DFT results

Q: What does HSE06 give for Na2Li2Cu2Se3 (Immm)?
A: The E_form is -0.96 eV atom⁻¹.

Q: What does r2SCAN give for Na₃Al₃B₄O₁₂ (I4̄3d)?
A: The average volume per atom is 14.1 Å³ per atom.

Task: estimate the r2SCAN result for Tl3Cu2Se3 (P4mm).
Answer: DOS(EF) 0.308 per eV per atom

Task: estimate the HSE06 result for NaGe₂N₃ (Cmc2₁).
Answer: computed lowest direct bandgap 4.17 eV, density ρ 4.79 g/cm3 and energy relative to the most stable decomposition products -143 meV atom⁻¹

Task: estimate the r2SCAN+rVV10 result for AlIr₂Si₂ (P3̄m1).
Answer: average volume per atom 14.6 Å³ per atom

Task: estimate the r2SCAN+rVV10 result for PbTl₄Te₃ (I4/mcm).
Answer: E_form -0.39 eV atom⁻¹

Q: What does r2SCAN+rVV10 give for Tl₅Rb₃ (C2/c)?
A: The net magnetic moment μ is 0.00 μB/atom.

Q: What does PBEsol give for Al₃ZnCa₂ (R3̄m) (wavelength: 633, thickness: 10)?
A: The color coordinate b* is 1, the C*ab is 4, the solar absorptivity of a planar surface is 31 %, the visible light transmittance of a film 10 nm thick is 25 %, the hyperbolic window width ΔE is 0.00 eV and the reflectance difference between polarizations at 633 nm is 1 points.